Computed values

## Mg3MoN3 (magnesium molybdenum nitride) (Cmcm), (001) surface, 4.4 Å thick
HSE06 hybrid DFT results
calculated direct gap Eg,dir: 0.693 eV

## intermetallic Ta2NbW5 (Pmm2), neutral W-on-Ta antisite defect (W_Ta) (12-fold site), relative to the pure elements, supercell of 32 atoms
r2SCAN+SOC results
remark: doubtful: it includes the strain energy of another functional's geometry
E_f: -0.1 eV

## MgCd2Se2Te (P3m1), (11-20) surface, 8.7 Å thick
HSEsol results
calculated band-gap energy: 2.4 eV

## AgC2N3 (Pnma), Ag-site Mo (Mo_Ag), 1-in-8 replacement
HSE06 hybrid DFT results
calculated largest gap near EF: 1.821 eV
calculated gap between the highest occupied and lowest unoccupied levels: 1.821 eV
net magnetic moment of the simulation cell (spin only): 5 μ_B

## intermetallic CoNi (Pnma), (100) surface, 8.5 Å thick
r2SCAN+rVV10 results
mean density of states in a window of roughly ±0.2 eV centred on EF: 0.755 states/eV per atom
near-EF spin polarization: -65.12 %
maximum atom-resolved spin moment: 2.111 μ_B

## K2NaCoN6O12 (Fm-3), neutral N vacancy (V_N), 44-atom simulation cell
r2SCAN meta-GGA results
net magnetic moment of the simulation cell (spin only): 1 μ_B
maximum atom-resolved spin moment: 0.375 μ_B

## Y2Rh3PdIn2 (P3m1), neutral Y-on-In antisite (next to 6 Rh), 32-atom cell
DFT (PBEsol) results
mean density of states in a window of roughly ±0.4 eV centred on EF: 0.625 states/eV per atom

## Fe6CoGe (iron cobalt germanide) (R-3m), neutral B interstitial (B_i), relative to the pure elements, supercell of 32 atoms
r2SCAN meta-GGA results
E_f: 1.4 eV

## A15 Ta3Au, Au-site Sn (Sn_Au), 1-in-16 replacement
DFT (PBEsol) results
mean density of states in a window of roughly ±0.4 eV centred on EF: 1.075 states/eV per atom

## LaAg6Al6 (C2/m), neutral Al vacancy (site 2 of 2), 26-atom cell, from the pure elements
r2SCAN meta-GGA results
E_f: 0.8 eV

## V2MoRu (P4/mmm)
DFT (PBEsol) results
mean density of states in a window of roughly ±0.4 eV centred on EF: 0.667 states/eV per atom

## MAX-phase Ti2GaC, Ti-site In (In_Ti), 1-in-16 replacement
DFT-LDA results
remark: doubtful: it includes the strain energy of another functional's geometry
ΔE_sub: 3.6 eV

## ordered Sn0.5GeSi1.5N4 (Cc)
DFT (PBEsol) results
remark: doubtful
reciprocal of the direction-averaged inverse hole effective mass: 1.377 m0

## HfPd2Cu (Pmmn), Nb substituting for Hf, 1 in 8
r2SCAN meta-GGA results
ΔE_sub: 1.3 eV

## ZrTaN3 (zirconium tantalum nitride) (Pnma), (100) surface, 11.4 Å thick
HSE06 hybrid DFT results
calculated band-gap energy: 1.1 eV

## Zr5In (Cmmm), (100) surface, 4.4 Å film
DFT (PBEsol) results
work function φ: 3.8 eV

## FeRhSe2 (iron rhodium selenide) (P-4m2), two-dimensional structure, layer count 3
r2SCAN-L results
work function φ: 4.1 eV

## TiSnTaSe6 (titanium tin tantalum selenide) (P3m1)
vdW-DF3-opt1 results
mean density of states in a window of roughly ±0.4 eV centred on EF: 0.355 states/eV per atom

## intermetallic Pt5Al3 (Pbam), Pt-site Ir (Ir_Pt) (next to 5 Al and 7 Pt), 1-in-20 replacement
r2SCAN meta-GGA results
mean density of states in a window of roughly ±0.4 eV centred on EF: 0.249 states/eV per atom

## PbMn2Br6 (lead manganese bromide), Br-site I (I_Br) (next to 3 Mn) in a sheet, 1-in-18 replacement
HSE03 results
ionization energy: 7.1 eV

## Cs3ReO5 (cesium rhenium oxide) (Cmcm), O-site S (S_O) (site 3 of 3), 1-in-20 replacement
HSE06 hybrid DFT results
remark: doubtful: the cells may differ in a second way, such as a distortion that only some of them made, so their differences needn't come from the stated change
average distance from the dopant site to its nearest neighbor: 2.369 Å

## NiAs-type TiSe (P63/mmc), Se-site S (S_Se), 1-in-18 replacement
r2SCAN meta-GGA results
remark: doubtful: the average over energy may be far from the value at the Fermi level itself, and can even change the other way
mean density of states in a window of roughly ±0.4 eV centred on EF: 0.678 states/eV per atom

## Ni6In2C (nickel indium carbide) (Fm-3m), neutral C interstitial (C_i), 36-atom simulation cell
DFT (PBEsol) results
mean density of states in a window of roughly ±0.4 eV centred on EF: 0.576 states/eV per atom

## ordered CaGa1.5Al0.5 (Cm), (010) surface, 9.0 Å thick
r2SCAN meta-GGA results
average nearest-neighbour interatomic distance: 2.803 Å
vertical distance between the film's topmost and bottommost nuclei: 7.136 Å
shortest interatomic distance d_min: 2.616 Å

## NbS (niobium sulfide) (P3m1), Nb-site Cu (Cu_Nb), 1-in-18 replacement
r2SCAN meta-GGA results
ΔE_sub: 1.4 eV

## intermetallic Co4MnAlGa2 (P4/mmm)
r2SCAN meta-GGA results
ρ: 8.251 g cm⁻³
average nearest-neighbour interatomic distance: 2.460 Å
average bond length from Mn to its 8 closest atoms: 2.469 Å
average bond length from Al to its 8 closest atoms: 2.457 Å

## intermetallic Nb4NiPt (P2/m)
RPA@r2SCAN results
energy of mixing ΔE_mix (reference states: Nb2Pt and Nb2Ni, both in space group Fmmm): -15.25 meV atom⁻¹

## Ca2MnWN4 (calcium manganese tungsten nitride) (Pmn21), neutral Ca-on-Mn antisite defect (Ca_Mn), 32-atom simulation cell
r2SCAN50 results
calculated largest gap near EF: 5.684 eV
calculated gap between the highest occupied and lowest unoccupied levels: 5.684 eV
net magnetic moment of the simulation cell (spin only): 5 μ_B
maximum atom-resolved spin moment: 4.333 μ_B

## BiSeI (Pnma), (010) surface, 6.3 Å thick
DFT-LDA results
calculated band-gap energy: 1.3 eV
experiment: bulk BiSeI (Pnma): optical gap 1.3 eV (light polarised E parallel to c)

## intermetallic Nb3Au2 (I4/mmm), Au-site As (As_Au), 1-in-10 replacement
SCAN results
remark: doubtful: it includes the strain energy of another functional's geometry
ΔE_sub: 0.3 eV

## Sc6S5 (C2/m), (110) surface, 5.2 Å film
HSE06 hybrid DFT results
mean density of states in a window of roughly ±0.2 eV centred on EF: 0.511 states/eV per atom

## ordered CuGa0.75Al0.25O2 (P2/m), neutral Ga vacancy (V_Ga) (site 1 of 3), 32-atom simulation cell
DFT (PBEsol) results
net magnetic moment of the simulation cell (spin only): 3 μ_B
maximum atom-resolved spin moment: 0.232 μ_B